[LDA] CuTeSe (#198), (001)-oriented surface, film thickness 9.4 Å: work function = 5.11 eV
[PBEsol] Cu2NiO3 (#59), (010)-oriented surface, film thickness 9.3 Å (remark: not the ground state): work function = 4.83 eV